Within G0W0@ωB97X-D3(BJ)//ωB97X-D3(BJ), gaseous WClBr3 (name: tribromochlorotungsten) (remark: not checked against measurements) is found to have a binding energy of occupied level 7 (counted from the highest, with levels of like energy grouped) of 12.6 eV, a binding energy of occupied level 8 (counted from the highest, with levels of like energy grouped) of 12.9 eV, a binding energy of occupied level 9 (counted from the highest, with levels of like energy grouped) of 13.3 eV, a binding energy of occupied level 10 (counted from the highest, with levels of like energy grouped) of 13.3 eV, a binding energy of occupied level 11 (counted from the highest, with levels of like energy grouped) of 14.2 eV and a binding energy of occupied level 12 (counted from the highest, with levels of like energy grouped) of 24.3 eV. gaseous LaEt2(NH2) (name: amidodiethyllanthanum) was studied in G0W0@ωB97X-D3(BJ)//ωB97X-D3(BJ) (remark: not checked against measurements), where its binding energy of occupied level 7 (counted from the highest, with levels of like energy grouped) equals 14.3 eV, its binding energy of occupied level 8 (counted from the highest, with levels of like energy grouped) equals 14.8 eV, its binding energy of occupied level 9 (counted from the highest, with levels of like energy grouped) equals 15.0 eV, its binding energy of occupied level 10 (counted from the highest, with levels of like energy grouped) equals 19.3 eV, its binding energy of occupied level 11 (counted from the highest, with levels of like energy grouped) equals 23.0 eV and its binding energy of occupied level 12 (counted from the highest, with levels of like energy grouped) equals 23.1 eV. Within G0W0@ωB97X-D3(BJ)//ωB97X-D3(BJ), gaseous Cl2O (name: dichlorine monoxide) is found to have a binding energy of occupied level 7 (counted from the highest, with levels of like energy grouped) of 17.8 eV. Within G0W0@ωB97X-D3(BJ)//ωB97X-D3(BJ), gaseous AsOI2 (name: diiodooxoarsenic) (remark: not checked against measurements) is found to have a binding energy of occupied level 7 (counted from the highest, with levels of like energy grouped) of 10.8 eV, a binding energy of occupied level 8 (counted from the highest, with levels of like energy grouped) of 11.1 eV, a binding energy of occupied level 9 (counted from the highest, with levels of like energy grouped) of 11.2 eV, a binding energy of occupied level 10 (counted from the highest, with levels of like energy grouped) of 12.4 eV, a binding energy of occupied level 11 (counted from the highest, with levels of like energy grouped) of 13.2 eV and a binding energy of occupied level 12 (counted from the highest, with levels of like energy grouped) of 13.4 eV. Within G0W0@ωB97X-D3(BJ)//ωB97X-D3(BJ), gaseous Ga(C5Me5)Me (name: methyl(pentamethylcyclopentadienyl)gallium) (remark: not checked against measurements) is found to have a binding energy of occupied level 7 (counted from the highest, with levels of like energy grouped) of 11.6 eV, a binding energy of occupied level 8 (counted from the highest, with levels of like energy grouped) of 12.4 eV, a binding energy of occupied level 9 (counted from the highest, with levels of like energy grouped) of 12.8 eV, a binding energy of occupied level 10 (counted from the highest, with levels of like energy grouped) of 13.2 eV, a binding energy of occupied level 11 (counted from the highest, with levels of like energy grouped) of 13.5 eV and a binding energy of occupied level 12 (counted from the highest, with levels of like energy grouped) of 13.8 eV. gaseous V(NtBu)Cl3 (name: (tert-butylimido)trichlorovanadium) was studied in G0W0@ωB97X-D3(BJ)//ωB97X-D3(BJ) (remark: not checked against measurements), where its binding energy of occupied level 7 (counted from the highest, with levels of like energy grouped) equals 13.2 eV, its binding energy of occupied level 8 (counted from the highest, with levels of like energy grouped) equals 13.3 eV, its binding energy of occupied level 9 (counted from the highest, with levels of like energy grouped) equals 13.5 eV, its binding energy of occupied level 10 (counted from the highest, with levels of like energy grouped) equals 13.9 eV, its binding energy of occupied level 11 (counted from the highest, with levels of like energy grouped) equals 14.7 eV and its binding energy of occupied level 12 (counted from the highest, with levels of like energy grouped) equals 16.0 eV. gaseous Ni(Me-amd)2 (name: bis(N,N'-dimethylacetamidinato)nickel) was studied in G0W0@ωB97X-D3(BJ)//ωB97X-D3(BJ) (remark: not checked against measurements), where its binding energy of occupied level 7 (counted from the highest, with levels of like energy grouped) equals 9.4 eV, its binding energy of occupied level 8 (counted from the highest, with levels of like energy grouped) equals 10.3 eV, its binding energy of occupied level 9 (counted from the highest, with levels of like energy grouped) equals 10.9 eV, its binding energy of occupied level 10 (counted from the highest, with levels of like energy grouped) equals 11.2 eV, its binding energy of occupied level 11 (counted from the highest, with levels of like energy grouped) equals 11.4 eV and its binding energy of occupied level 12 (counted from the highest, with levels of like energy grouped) equals 11.7 eV. Within G0W0@ωB97X-D3(BJ)//ωB97X-D3(BJ), gaseous WCl3(OH) (name: trichloro(hydroxo)tungsten) (remark: not checked against measurements) is found to have a binding energy of occupied level 7 (counted from the highest, with levels of like energy grouped) of 13.1 eV, a binding energy of occupied level 8 (counted from the highest, with levels of like energy grouped) of 13.1 eV, a binding energy of occupied level 9 (counted from the highest, with levels of like energy grouped) of 13.6 eV, a binding energy of occupied level 10 (counted from the highest, with levels of like energy grouped) of 13.7 eV, a binding energy of occupied level 11 (counted from the highest, with levels of like energy grouped) of 14.0 eV and a binding energy of occupied level 12 (counted from the highest, with levels of like energy grouped) of 14.1 eV. gaseous IrHF (name: fluorohydridoiridium) was studied in G0W0@ωB97X-D3(BJ)//ωB97X-D3(BJ) (remark: not checked against measurements; a ground state's spin is unsure), where its binding energy of occupied level 7 (counted from the highest, with levels of like energy grouped) equals 13.5 eV, its binding energy of occupied level 8 (counted from the highest, with levels of like energy grouped) equals 14.2 eV, its binding energy of occupied level 9 (counted from the highest, with levels of like energy grouped) equals 14.2 eV, its binding energy of occupied level 10 (counted from the highest, with levels of like energy grouped) equals 15.1 eV and its binding energy of occupied level 11 (counted from the highest, with levels of like energy grouped) equals 34.7 eV. gaseous GeH2(NH2) (name: amidodihydridogermanium) was studied in G0W0@ωB97X-D3(BJ)//ωB97X-D3(BJ) (remark: not checked against measurements), where its binding energy of occupied level 7 (counted from the highest, with levels of like energy grouped) equals 13.4 eV, its binding energy of occupied level 8 (counted from the highest, with levels of like energy grouped) equals 16.8 eV, its binding energy of occupied level 9 (counted from the highest, with levels of like energy grouped) equals 17.7 eV, its binding energy of occupied level 10 (counted from the highest, with levels of like energy grouped) equals 18.1 eV and its binding energy of occupied level 11 (counted from the highest, with levels of like energy grouped) equals 26.7 eV. gaseous Mo(Me-amd) (name: (N,N'-dimethylacetamidinato)molybdenum) was studied in G0W0@ωB97X-D3(BJ)//ωB97X-D3(BJ) (remark: not checked against measurements), where its binding energy of occupied level 7 (counted from the highest, with levels of like energy grouped) equals 8.8 eV, its binding energy of occupied level 8 (counted from the highest, with levels of like energy grouped) equals 9.9 eV, its binding energy of occupied level 9 (counted from the highest, with levels of like energy grouped) equals 10.3 eV, its binding energy of occupied level 10 (counted from the highest, with levels of like energy grouped) equals 11.1 eV, its binding energy of occupied level 11 (counted from the highest, with levels of like energy grouped) equals 11.4 eV and its binding energy of occupied level 12 (counted from the highest, with levels of like energy grouped) equals 11.5 eV. gaseous CoCp(CO)2 (name: dicarbonyl(cyclopentadienyl)cobalt) was studied in G0W0@ωB97X-D3(BJ)//ωB97X-D3(BJ) (remark: not checked against measurements), where its binding energy of occupied level 7 (counted from the highest, with levels of like energy grouped) equals 13.4 eV, its binding energy of occupied level 8 (counted from the highest, with levels of like energy grouped) equals 13.5 eV, its binding energy of occupied level 9 (counted from the highest, with levels of like energy grouped) equals 13.9 eV, its binding energy of occupied level 10 (counted from the highest, with levels of like energy grouped) equals 14.4 eV, its binding energy of occupied level 11 (counted from the highest, with levels of like energy grouped) equals 14.7 eV and its binding energy of occupied level 12 (counted from the highest, with levels of like energy grouped) equals 15.5 eV. Within G0W0@ωB97X-D3(BJ)//ωB97X-D3(BJ), gaseous RhCp(C2H4) (name: (cyclopentadienyl)(ethylene)rhodium) (remark: not checked against measurements) is found to have a binding energy of occupied level 7 (counted from the highest, with levels of like energy grouped) of 10.6 eV, a binding energy of occupied level 8 (counted from the highest, with levels of like energy grouped) of 12.3 eV, a binding energy of occupied level 9 (counted from the highest, with levels of like energy grouped) of 13.3 eV, a binding energy of occupied level 10 (counted from the highest, with levels of like energy grouped) of 13.6 eV, a binding energy of occupied level 11 (counted from the highest, with levels of like energy grouped) of 14.2 eV and a binding energy of occupied level 12 (counted from the highest, with levels of like energy grouped) of 15.3 eV. gaseous AlMe(OiPr) (name: isopropoxo(methyl)aluminium) was studied in G0W0@ωB97X-D3(BJ)//ωB97X-D3(BJ) (remark: not checked against measurements), where its binding energy of occupied level 7 (counted from the highest, with levels of like energy grouped) equals 12.8 eV, its binding energy of occupied level 8 (counted from the highest, with levels of like energy grouped) equals 13.1 eV, its binding energy of occupied level 9 (counted from the highest, with levels of like energy grouped) equals 13.6 eV, its binding energy of occupied level 10 (counted from the highest, with levels of like energy grouped) equals 13.9 eV, its binding energy of occupied level 11 (counted from the highest, with levels of like energy grouped) equals 14.8 eV and its binding energy of occupied level 12 (counted from the highest, with levels of like energy grouped) equals 15.4 eV. Within G0W0@ωB97X-D3(BJ)//ωB97X-D3(BJ), gaseous La(iPr-fmd) (name: (N,N'-diisopropylformamidinato)lanthanum) (remark: not checked against measurements; a ground state's spin is unsure) is found to have a binding energy of occupied level 7 (counted from the highest, with levels of like energy grouped) of 12.5 eV, a binding energy of occupied level 8 (counted from the highest, with levels of like energy grouped) of 12.9 eV, a binding energy of occupied level 9 (counted from the highest, with levels of like energy grouped) of 13.3 eV, a binding energy of occupied level 10 (counted from the highest, with levels of like energy grouped) of 13.7 eV, a binding energy of occupied level 11 (counted from the highest, with levels of like energy grouped) of 13.7 eV and a binding energy of occupied level 12 (counted from the highest, with levels of like energy grouped) of 14.6 eV. Within G0W0@ωB97X-D3(BJ)//ωB97X-D3(BJ), gaseous HfCp2Br (name: bromobis(cyclopentadienyl)hafnium) (remark: not checked against measurements) is found to have a binding energy of occupied level 7 (counted from the highest, with levels of like energy grouped) of 10.2 eV, a binding energy of occupied level 8 (counted from the highest, with levels of like energy grouped) of 10.6 eV, a binding energy of occupied level 9 (counted from the highest, with levels of like energy grouped) of 13.2 eV, a binding energy of occupied level 10 (counted from the highest, with levels of like energy grouped) of 13.4 eV, a binding energy of occupied level 11 (counted from the highest, with levels of like energy grouped) of 14.0 eV and a binding energy of occupied level 12 (counted from the highest, with levels of like energy grouped) of 14.1 eV. Within G0W0@ωB97X-D3(BJ)//ωB97X-D3(BJ), gaseous SeMe(OtBu) (name: (tert-butoxo)(methyl)selenium) is found to have a binding energy of occupied level 7 (counted from the highest, with levels of like energy grouped) of 13.3 eV, a binding energy of occupied level 8 (counted from the highest, with levels of like energy grouped) of 14.1 eV, a binding energy of occupied level 9 (counted from the highest, with levels of like energy grouped) of 14.8 eV, a binding energy of occupied level 10 (counted from the highest, with levels of like energy grouped) of 15.5 eV, a binding energy of occupied level 11 (counted from the highest, with levels of like energy grouped) of 16.0 eV and a binding energy of occupied level 12 (counted from the highest, with levels of like energy grouped) of 18.0 eV. Within G0W0@ωB97X-D3(BJ)//ωB97X-D3(BJ), gaseous Sn(dmamp) (name: (1-dimethylamino-2-methyl-2-propoxo)tin) (remark: not checked against measurements) is found to have a binding energy of occupied level 7 (counted from the highest, with levels of like energy grouped) of 10.1 eV, a binding energy of occupied level 8 (counted from the highest, with levels of like energy grouped) of 11.4 eV, a binding energy of occupied level 9 (counted from the highest, with levels of like energy grouped) of 11.7 eV, a binding energy of occupied level 10 (counted from the highest, with levels of like energy grouped) of 12.3 eV, a binding energy of occupied level 11 (counted from the highest, with levels of like energy grouped) of 12.3 eV and a binding energy of occupied level 12 (counted from the highest, with levels of like energy grouped) of 13.0 eV. Within G0W0@ωB97X-D3(BJ)//ωB97X-D3(BJ), gaseous OsO2Cl (name: chlorodioxoosmium) (remark: not checked against measurements) is found to have a binding energy of occupied level 7 (counted from the highest, with levels of like energy grouped) of 13.4 eV, a binding energy of occupied level 8 (counted from the highest, with levels of like energy grouped) of 13.4 eV, a binding energy of occupied level 9 (counted from the highest, with levels of like energy grouped) of 13.9 eV, a binding energy of occupied level 10 (counted from the highest, with levels of like energy grouped) of 14.8 eV, a binding energy of occupied level 11 (counted from the highest, with levels of like energy grouped) of 15.2 eV and a binding energy of occupied level 12 (counted from the highest, with levels of like energy grouped) of 15.5 eV. Within G0W0@ωB97X-D3(BJ)//ωB97X-D3(BJ), gaseous InO (name: indium monoxide) (remark: not checked against measurements) is found to have a binding energy of occupied level 7 (counted from the highest, with levels of like energy grouped) of 13.0 eV, a binding energy of occupied level 8 (counted from the highest, with levels of like energy grouped) of 24.3 eV, a binding energy of occupied level 9 (counted from the highest, with levels of like energy grouped) of 24.9 eV, a binding energy of occupied level 10 (counted from the highest, with levels of like energy grouped) of 26.7 eV and a binding energy of occupied level 11 (counted from the highest, with levels of like energy grouped) of 28.6 eV. gaseous BBr3(PMe3) (name: tribromo(trimethylphosphine)boron) was studied in G0W0@ωB97X-D3(BJ)//ωB97X-D3(BJ), where its binding energy of occupied level 7 (counted from the highest, with levels of like energy grouped) equals 15.4 eV, its binding energy of occupied level 8 (counted from the highest, with levels of like energy grouped) equals 15.4 eV, its binding energy of occupied level 9 (counted from the highest, with levels of like energy grouped) equals 16.0 eV, its binding energy of occupied level 10 (counted from the highest, with levels of like energy grouped) equals 16.7 eV and its binding energy of occupied level 11 (counted from the highest, with levels of like energy grouped) equals 19.5 eV. Within G0W0@ωB97X-D3(BJ)//ωB97X-D3(BJ), gaseous GaFI (name: fluoroiodogallium) (remark: not checked against measurements) is found to have a binding energy of occupied level 7 (counted from the highest, with levels of like energy grouped) of 15.7 eV, a binding energy of occupied level 8 (counted from the highest, with levels of like energy grouped) of 16.2 eV, a binding energy of occupied level 9 (counted from the highest, with levels of like energy grouped) of 21.4 eV, a binding energy of occupied level 10 (counted from the highest, with levels of like energy grouped) of 27.6 eV and a binding energy of occupied level 11 (counted from the highest, with levels of like energy grouped) of 35.2 eV. gaseous GaH2(OH2) (name: aquadihydridogallium) was studied in G0W0@ωB97X-D3(BJ)//ωB97X-D3(BJ) (remark: not checked against measurements), where its binding energy of occupied level 7 (counted from the highest, with levels of like energy grouped) equals 16.7 eV, its binding energy of occupied level 8 (counted from the highest, with levels of like energy grouped) equals 20.4 eV, its binding energy of occupied level 9 (counted from the highest, with levels of like energy grouped) equals 25.6 eV and its binding energy of occupied level 10 (counted from the highest, with levels of like energy grouped) equals 34.0 eV. Within G0W0@ωB97X-D3(BJ)//ωB97X-D3(BJ), gaseous IrF3Cl (name: chlorotrifluoroiridium) (remark: not checked against measurements) is found to have a binding energy of occupied level 7 (counted from the highest, with levels of like energy grouped) of 13.1 eV, a binding energy of occupied level 8 (counted from the highest, with levels of like energy grouped) of 13.6 eV, a binding energy of occupied level 9 (counted from the highest, with levels of like energy grouped) of 14.3 eV, a binding energy of occupied level 10 (counted from the highest, with levels of like energy grouped) of 14.4 eV, a binding energy of occupied level 11 (counted from the highest, with levels of like energy grouped) of 14.5 eV and a binding energy of occupied level 12 (counted from the highest, with levels of like energy grouped) of 15.0 eV. Within G0W0@ωB97X-D3(BJ)//ωB97X-D3(BJ), gaseous WS2 (name: tungsten disulfide) (remark: not checked against measurements; a ground state's spin is unsure) is found to have a binding energy of occupied level 7 (counted from the highest, with levels of like energy grouped) of 11.0 eV, a binding energy of occupied level 8 (counted from the highest, with levels of like energy grouped) of 11.0 eV, a binding energy of occupied level 9 (counted from the highest, with levels of like energy grouped) of 11.6 eV, a binding energy of occupied level 10 (counted from the highest, with levels of like energy grouped) of 12.0 eV, a binding energy of occupied level 11 (counted from the highest, with levels of like energy grouped) of 20.5 eV and a binding energy of occupied level 12 (counted from the highest, with levels of like energy grouped) of 20.8 eV. Within G0W0@ωB97X-D3(BJ)//ωB97X-D3(BJ), gaseous COF2 (name: carbonyl fluoride) (remark: not checked against measurements) is found to have a binding energy of occupied level 7 (counted from the highest, with levels of like energy grouped) of 20.1 eV, a binding energy of occupied level 8 (counted from the highest, with levels of like energy grouped) of 21.5 eV, a binding energy of occupied level 9 (counted from the highest, with levels of like energy grouped) of 23.6 eV, a binding energy of occupied level 10 (counted from the highest, with levels of like energy grouped) of 34.8 eV and a binding energy of occupied level 11 (counted from the highest, with levels of like energy grouped) of 39.7 eV. gaseous GaEtCl (name: chloro(ethyl)gallium) was studied in G0W0@ωB97X-D3(BJ)//ωB97X-D3(BJ) (remark: not checked against measurements), where its binding energy of occupied level 7 (counted from the highest, with levels of like energy grouped) equals 13.5 eV, its binding energy of occupied level 8 (counted from the highest, with levels of like energy grouped) equals 14.0 eV, its binding energy of occupied level 9 (counted from the highest, with levels of like energy grouped) equals 15.1 eV, its binding energy of occupied level 10 (counted from the highest, with levels of like energy grouped) equals 15.6 eV, its binding energy of occupied level 11 (counted from the highest, with levels of like energy grouped) equals 20.5 eV and its binding energy of occupied level 12 (counted from the highest, with levels of like energy grouped) equals 24.1 eV. gaseous W(C2Me2)(CO)5 (name: (2-butyne)pentacarbonyltungsten) was studied in G0W0@ωB97X-D3(BJ)//ωB97X-D3(BJ) (remark: not checked against measurements), where its binding energy of occupied level 7 (counted from the highest, with levels of like energy grouped) equals 14.8 eV, its binding energy of occupied level 8 (counted from the highest, with levels of like energy grouped) equals 14.9 eV, its binding energy of occupied level 9 (counted from the highest, with levels of like energy grouped) equals 15.1 eV, its binding energy of occupied level 10 (counted from the highest, with levels of like energy grouped) equals 15.1 eV, its binding energy of occupied level 11 (counted from the highest, with levels of like energy grouped) equals 15.5 eV and its binding energy of occupied level 12 (counted from the highest, with levels of like energy grouped) equals 15.8 eV. Within G0W0@ωB97X-D3(BJ)//ωB97X-D3(BJ), gaseous SiF2I2 (name: difluorodiiodosilane) is found to have a binding energy of occupied level 7 (counted from the highest, with levels of like energy grouped) of 15.9 eV, a binding energy of occupied level 8 (counted from the highest, with levels of like energy grouped) of 16.3 eV, a binding energy of occupied level 9 (counted from the highest, with levels of like energy grouped) of 17.1 eV, a binding energy of occupied level 10 (counted from the highest, with levels of like energy grouped) of 18.1 eV and a binding energy of occupied level 11 (counted from the highest, with levels of like energy grouped) of 19.6 eV. gaseous GeF(OH) (name: fluoro(hydroxo)germanium) was studied in G0W0@ωB97X-D3(BJ)//ωB97X-D3(BJ) (remark: not checked against measurements), where its binding energy of occupied level 7 (counted from the highest, with levels of like energy grouped) equals 31.2 eV and its binding energy of occupied level 8 (counted from the highest, with levels of like energy grouped) equals 35.7 eV. gaseous GeF4(NH3) (name: amminetetrafluorogermanium) was studied in G0W0@ωB97X-D3(BJ)//ωB97X-D3(BJ), where its binding energy of occupied level 7 (counted from the highest, with levels of like energy grouped) equals 19.4 eV. Within G0W0@ωB97X-D3(BJ)//ωB97X-D3(BJ), gaseous PhNO2 (name: nitrobenzene) is found to have a binding energy of occupied level 7 (counted from the highest, with levels of like energy grouped) of 15.4 eV, a binding energy of occupied level 8 (counted from the highest, with levels of like energy grouped) of 15.9 eV, a binding energy of occupied level 9 (counted from the highest, with levels of like energy grouped) of 16.0 eV, a binding energy of occupied level 10 (counted from the highest, with levels of like energy grouped) of 17.3 eV, a binding energy of occupied level 11 (counted from the highest, with levels of like energy grouped) of 17.5 eV and a binding energy of occupied level 12 (counted from the highest, with levels of like energy grouped) of 17.8 eV.